Simulation summary

[PBEsol] diffusion of the interstitial N along the coincidence interface of tetragonal MoSi2(110) with N-terminated wurtzite AlN(000-1), matched at 4:9 surface cells, rotated by 0.1°, AlN strained by -2.8% and -3.1% (remark: the same calculation in r2SCAN missed its lab check; an idealized interface): defect segregation energy, E_seg, from the MoSi2 bulk to the boundary (negative for attraction) = -3.50 eV
[r²SCAN] diffusion of the pair of substitutional S and a vacancy on Si sites along the (112)[1-10] symmetric tilt grain boundary in C11b MoSi2 (remark: not checked against measurements): defect segregation energy, E_seg, from the MoSi2 bulk to the boundary (negative for attraction) = -2.12 eV